Q: What does DFT-HSE06 give for vanadium replacing hafnium in baddeleyite-type HfO2 (charge -2, spin 3/2, about C1 symmetry, nucleus: V with 6 O at 2.04 to 2.29 Å, part of the defect and with the most spin) (remark: transition-metal guests' couplings missed their lab check; the orbital term is left out, and may be large)?
A: The principal ⁵¹V hyperfine value (smallest in size) is -136 MHz, the principal ⁵¹V hyperfine value (middle in size) is -148 MHz, the principal ⁵¹V hyperfine value (largest in size) is -155 MHz and the core-polarization part of the isotropic ⁵¹V hyperfine coupling is -227 MHz.